{"compound": "(110)-oriented Ni2ScZr surface", "space_group": "Fm-3m, No. 225", "system": "8.9 Å film", "method": "DFT-PBEsol", "density of states within about 0.2 eV of the Fermi level [states/eV per atom]": 0.909}
{"compound": "Pd3Au8", "space_group": "C2/m", "method": "DFT-PBEsol", "elastic Debye temperature [K]": 207.1}